{"formula": "gaseous CrO3", "case": "name: chromium trioxide", "xc": "B2GP-PLYP-D3(BJ)//ωB97X-D3(BJ)", "remark": "not checked against measurements; the double hybrid and the other functionals disagree; spin-contaminated; this method's vertical and adiabatic electronic energies are in an impossible order, so at least one is poor", "VEA [eV]": 2.19, "vertical detachment energy of the anion [eV]": 1.66}
{"formula": "gaseous CrO2I2", "case": "name: diiododioxochromium", "xc": "B2GP-PLYP-D3(BJ)//ωB97X-D3(BJ)", "remark": "not checked against measurements; the double hybrid and the other functionals disagree; spin-contaminated; this method's vertical and adiabatic electronic energies are in an impossible order, so at least one is poor; probably a little low, as the bonds to iodine come out too short", "VEA [eV]": 1.33}